formula & space group & system & functional & remark & E$_{form}$ [eV] \\
\hline
Sn$_4$AuPd$_2$ & R-3m & neutral antisite gold on the palladium sublattice, vs. pure elements, 28 atoms/cell & r²SCAN & - & 0.88 \\
Ta$_3$LaO$_9$ & Pnma & neutral antisite tantalum on the lanthanum sublattice, vs. pure elements, 52 atoms/cell & optB88-vdW & doubtful: it includes the strain energy of another functional's geometry & 6.36 \\
Al$_{10}$MoW & P312 & neutral antisite tungsten on the aluminum sublattice (site 2 of 5), vs. pure elements, 36 atoms/cell & r²SCAN & - & 0.96 \\
MgCaSrPAs & Cmc2$_1$ & neutral arsenic-site vacancy, vs. pure elements, 60 atoms/cell & r2SCAN+rVV10 & - & 4.57 \\
Y$_3$Mg$_8$Ca & P3m1 & neutral yttrium-site vacancy (next to 3 Ca, 12 Mg and 1 Y), vs. pure elements, 36 atoms/cell & r²SCAN & - & 1.67 \\
Ge$_3$Si$_5$C$_6$ & Cm & neutral antisite silicon on the germanium sublattice (next to 2 C), vs. pure elements, 42 atoms/cell & LDA & doubtful: it includes the strain energy of another functional's geometry & -0.46 \\
InAu$_5$Ca$_4$ & P4/mmm & neutral antisite gold on the calcium sublattice (14-fold site), vs. pure elements, 40 atoms/cell & HSE06 & doubtful: it includes the strain energy of another functional's geometry & 1.32 \\
Zn$_2$Co$_2$Ir$_2$TiZr & P-4m2 & neutral iridium-site vacancy, vs. pure elements, 32 atoms/cell & vdW-DF2 & doubtful: it includes the strain energy of another functional's geometry & 0.84 \\
Ge$_3$Si$_2$C & P3m1 & neutral carbon-site vacancy, vs. pure elements, 24 atoms/cell & PET-OMAD-S (machine-learned potential) & - & -1.78 \\
BaRh2B2 & I4/mmm & neutral B interstitial, 25-atom cell, from the pure elements & HSE06 & doubtful: it includes the strain energy of another functional's geometry & 1.34 \\
LaCa$_6$Te$_8$ & I4/mmm & neutral interstitial tellurium, vs. pure elements, 30 atoms/cell & r²SCAN & doubtful: a missing or small moment may come from starting with too little spin, or none & 0.61 \\
Ga$_2$Ir$_2$Ta$_2$Zr & R-3m & neutral iridium-site vacancy, vs. pure elements, 28 atoms/cell & vdW-DF-C09 & doubtful: it includes the strain energy of another functional's geometry & 4.57 \\